Calculated properties

[PBEsol] Ba3SrNb2O9 (barium strontium niobium oxide) in P-3m1, ε_biax = +1.2% in the (0001) plane: strain energy = 2.541 meV per atom, average in-plane normal stress (+ tensile, − compressive) = 2.155 GPa
[rVV10] ScGeSbTe4 in R3m, ε_biax = +3% in the (0001) plane: strain energy = 11.29 meV per atom, average in-plane normal stress (+ tensile, − compressive) = 1.877 GPa
[optB88-vdW] ordered In0.25Al0.75P0.25As0.75 in Pmm2, uniaxially strained by -3% along [010]: strain energy = 7.257 meV per atom, uniaxial stress (tension positive) = -3.261 GPa
[r2SCAN] BeZnGe2As4 in I-4, +1% uniaxial strain along [110], other dimensions held: strain energy = 0.959 meV per atom, uniaxial stress (tension positive) = 1.437 GPa